Simulation summary

GGA-PBEsol gives the B_C defect in CNNbTi (space group No. 156) (25% B substitution) an average DOS within approximately ±0.4 eV of the Fermi level of 0.713 states/eV per atom.
DFT-LDA predicts that HfS8V2Zr (space group No. 12) has an average DOS within approximately ±0.4 eV of the Fermi level of 0.560 states/eV per atom, a spin polarization near E_F of 39.76 % and a largest single-site spin moment (m_max) of 0.658 μB.
GGA-PBE gives the Cd_Al defect in AlAsGaN (space group No. 156) ((0001) biaxial strain ε_∥ = -1% (ordered-cell indexing), 1 of 9 sublattice sites) an average DOS within approximately ±0.4 eV of the Fermi level of 0.167 states/eV per atom.
r2SCAN meta-GGA predicts that C7Ge5 (space group No. 8) has an average DOS within approximately ±0.4 eV of the Fermi level of 0.162 states/eV per atom.
vdW-DF-C09 gives the Au_Ni defect in Al2CoNi (space group No. 123) (25% Au substitution) an average DOS within approximately ±0.4 eV of the Fermi level of 0.518 states/eV per atom, a spin polarization near E_F of -0.09 %, a total spin moment per cell of 2.085 μB and a largest single-site spin moment (m_max) of 0.518 μB.
r2SCAN+rVV10 gives Si substituting for P in TaNbAsP (space group Imm2) (20% Si) an average DOS within approximately ±0.4 eV of the Fermi level of 0.263 states/eV per atom.
r2SCAN meta-GGA predicts that Zr substituting for Ti in TiW7 (space group P2/m) (1 in 4) has an average DOS within approximately ±0.4 eV of the Fermi level of 0.463 states/eV per atom.
GGA-PBEsol gives the Pb_Hf defect in CHfN3Zr3 (space group No. 38) (1/4 substitution) an average DOS within approximately ±0.4 eV of the Fermi level of 0.278 states/eV per atom.